an N dangling bond (backed by two Si) near the interface of Si3N4 on the polar faces of GaN, 2.4 Å into the amorphous Si3N4 from interface 2, the N face, (000-1), of GaN against Si3N4, total charge +1, reaction: N-H + H on an anion → bare N + H2 by r2SCAN (remark: one path at one site in one model; not checked against measurements) => reaction energy 2.07 eV
adlayer of atomic P on Si-terminated IrSi(011) (axes b < a < c), lateral cell area: 1.57 nm² by rev-vdW-DF2 => surface work function at 0.6 adsorbates/nm² 4.96 eV, average net Bader charge on each adsorbate at 0.6 nm^-2 -0.55 e, surface work function at 5.1 adsorbates/nm² 5.11 eV, average net Bader charge on each adsorbate at 5.1 nm^-2 -0.15 e, surface work function at 7.6 adsorbates/nm² 5.09 eV, average net Bader charge on each adsorbate at 7.6 nm^-2 -0.12 e
a-In-Zn-O (cation ratio In:Zn = 1:5), Zn atom (bonded to 4 O; 3.38 Å from the defect) at an O vacancy holding one H (charge -1; as H on metal; the missing O was bonded to 4 Zn; nearest metals Zn at 1.8 Å, Zn at 1.9 Å, Zn at 2.4 Å, Zn at 2.6 Å and Zn at 3.2 Å) by r2SCAN (remark: not checked against measurements; a learned potential made the glass; it may ionize in a larger cell; metals trap two of the electrons, and in HSE06 such forms are almost never as stable as charge +1; without the cell's charged background, about 0.2 eV higher per unit of positive charge; with the core hole its sign may differ) => Zn 1s binding energy shift in the initial-state approximation, relative to the Zn mean in the pristine film 0.42 eV, Zn 1s binding energy shift without final-state effects, relative to the same atom in the absence of the defect 0.01 eV
aqueous reaction SiF₃-NHSiH₃ + HF₂⁻ (Si–N scission, SiN_x cluster model), 3 additional explicit water molecules, 1 M etchant, associative mechanism by ωB97M-V/SMD//B3LYP-D4 (remark: this method missed its lab check; the vibrations don't confirm a saddle) => electronic energy of transition state 1 (silicon–fluorine bond formation) referenced to the infinitely separated reactants -32.6 kJ mol⁻¹
clean Mo(110), Ru atom (in C8H10O2Ru; bonded to 6 C, and to 2 Mo of the surface) of reacted tricarbonyl(2,3-dimethylbutadiene)ruthenium (split into C8H10O2Ru (on Mo) and CO (on Mo)), surface concentration Γ = 0.89 nm⁻² by r²SCAN ΔSCF on r²SCAN+rVV10 geometries (remark: its lab check passed, but had no case like this; its calibration, in a metal, may not carry over; other products may be lower; less sure for a transition metal in a compound) => Fermi-referenced Ru 3d5/2 XPS binding energy calibrated to a single measured peak 280.41 eV
H atom loss from gaseous WH₂F₂ to form WHF₂ by CCSD(T)//ωB97X-D3(BJ) (remark: not checked against measurements; a ground state's spin is unsure) => D_0 2.94 eV
wurtzite AlN with La on 16.7% of the cation sites, (0001) film at +1% biaxial strain, one quasi-random Al40La8N48 cell, uniform polarization reversal through the layered hexagonal structure by r²SCAN+rVV10 => mean displacement of the anion sublattice relative to the cation sublattice 1.184 Å, path-averaged Z* per anion -2.99 e
rearranged F-bearing amorphous Al₂O₃ surface in which 2.7 O atoms per nm² have each been replaced by 2 F, reaction O(surface) + 2 HF(g) → 2 F(surface) + H2O(g), A = 1.11 nm² per surface cell by rev-vdW-DF2//r²SCAN+rVV10 (remark: not checked against measurements; one patch of a glass that a learned potential made) => avg. reaction energy, zero to current coverage -1.47 eV, mean reaction energy between 1.8 nm⁻² and this coverage -1.63 eV
LiIrAl₂ (space group Fm-3m) by TASK (remark: not checked against measurements) => A_FS (sum of spin-up and spin-down) 36.1 Å⁻², average carrier speed at the Fermi level 9.63 ×10⁵ m/s, DOS at E_F 0.348 states/(eV atom)
a-In-Ga-O (cation ratio In:Ga = 1:1), O atom (bonded to 1 In and 2 Ga; 3.75 Å from the defect) at an O vacancy holding one H (charge +1; as H on metal; the missing O was bonded to 2 In and 1 Ga; nearest metals In at 1.8 Å, In at 2.0 Å, Ga at 2.8 Å, In at 3.6 Å and Ga at 3.7 Å) by LAK on r²SCAN geometries (remark: such values missed their lab check; a learned potential made the glass; includes a lasting rearrangement of the glass) => C_Q (e²qQ/h) of ¹⁷O 3.23 MHz
monoclinic HfO₂, Cd_{Hf} defect, spin-polarized, total moment 0 μB at charge state 0 and 1 μB at charge state -1 by r2SCAN (remark: one charge is never the lowest (negative U); such values missed their lab check) => Franck–Condon shift d_FC in charge state -1, from the geometry of charge state 0 4.02 eV
Cu atom inserted into amorphous CaMgSi₂O₆, q = -1, E_F = E_g/2 above the VBM, average of the lowest-energy sites of all cells by PBEsol on r²SCAN geometries (remark: not checked against measurements; a learned potential made the glass) => E_sol (ref. bulk Cu) 3.48 eV, solution energy with a gas-phase Cu atom as reference -0.59 eV